With HISS, we obtain for three-coordinated Si defect (2 × N, 1 × O neighbors) near the interface of Si(001) with Si2N2O (3.5 Å into the amorphous Si2N2O from interface 1, total charge 0, reaction: Si-H + H2O → Si-OH + H2) (remark: one path at one site in one model; not checked against measurements) an E(initial) w.r.t. isolated passivated site (q = 0) + gas-phase H2O of 0.19 eV, an E_TS − [E(neutral passivated site) + E(H2O, gas)] of 2.06 eV and a product-state energy referenced to the isolated neutral passivated defect and gaseous H2O of 0.06 eV.
Calculations on a C dangling bond (backed by three Si) near the interface of SiO2 on the polar faces of 4H-SiC (0.8 Å into the 4H-SiC from interface 2, the C face, (000-1), of 4H-SiC against SiO2, total charge 0, reaction: C-H + H2O → C-OH + H2) with HSE06 (remark: one path at one site in one model; an end point may not be fully relaxed; not checked against measurements) yield an E(initial) w.r.t. isolated passivated site (q = 0) + gas-phase H2O of 1.14 eV.
With HISS, we obtain for near-interface trivalent silicon (two Si back bonds, one O back bond), HfO2/SiO2 bilayer on Si(001) (0.5 Å into the Si from interface 4, the lower (001) face of Si against SiO2, total charge 0, reaction: Si-H + H2O → Si-OH + H2) (remark: one path at one site in one model; the molecule starts bonded to another atom; not checked against measurements) an E(initial) w.r.t. isolated passivated site (q = 0) + gas-phase H2O of -1.30 eV.
Calculations on a dangling bond of O3≡Si• type near the SiO2/Si0.75Ge0.25(001) interface (Si0.75Ge0.25 strained to Si) (3.6 Å into the amorphous SiO2 from interface 2, total charge 0, reaction: Si-F + H2O → Si-OH + HF) with HISS (remark: one path at one site in one model; not checked against measurements) yield an E(initial) w.r.t. isolated passivated site (q = 0) + gas-phase H2O of -0.11 eV and an E_TS − [E(neutral passivated site) + E(H2O, gas)] of 1.29 eV.
With r2SCAN, we obtain for a silicon dangling bond with two O back-bonds and one Si back-bond near the SiO2/Si(110) interface (1.4 Å into the amorphous SiO2 from interface 1, total charge 0, reaction: Si-H + H2O → Si-OH + H2) (remark: one path at one site in one model; not checked against measurements) an E(initial) w.r.t. isolated passivated site (q = 0) + gas-phase H2O of -0.42 eV and an E_TS − [E(neutral passivated site) + E(H2O, gas)] of 1.23 eV.
Calculations on a silicon dangling bond back-bonded to one silicon and two germanium atoms near the interface of HfO2/SiO2 on Si0.75Ge0.25(001) biaxially strained to match silicon (0.6 Å into the Si0.75Ge0.25 from interface 4, the lower (001) face of Si0.75Ge0.25 against SiO2, total charge 0, reaction: Si-F + H2O → Si-OH + HF) with RPBE (remark: one path at one site in one model; not checked against measurements) yield an E(initial) w.r.t. isolated passivated site (q = 0) + gas-phase H2O of 1.06 eV, an E_TS − [E(neutral passivated site) + E(H2O, gas)] of 2.51 eV and a product-state energy referenced to the isolated neutral passivated defect and gaseous H2O of 1.27 eV.
With HISS, we obtain for a Ga dangling bond (backed by two As and one O) near the interface of Al2O3 on cation-terminated In0.5Ga0.5As(001) (0.5 Å into the In0.5Ga0.5As from interface 2, the lower cation-terminated (001) face of In0.5Ga0.5As against Al2O3, total charge 0, reaction: Ga-H + H2O → Ga-OH + H2) (remark: one path at one site in one model; an end point may not be fully relaxed; not checked against measurements) an E(initial) w.r.t. isolated passivated site (q = 0) + gas-phase H2O of -0.32 eV.
With RPBE, we obtain for a Si dangling bond (backed by two N and one O) near the interface of Si4O5N2 on Si(001) (4.1 Å into the amorphous Si4O5N2 from interface 1, total charge 0, reaction: Si-F + H2O → Si-OH + HF) (remark: one path at one site in one model; an end point may not be fully relaxed; not checked against measurements) an E(initial) w.r.t. isolated passivated site (q = 0) + gas-phase H2O of 0.44 eV and an E_TS − [E(neutral passivated site) + E(H2O, gas)] of 2.12 eV.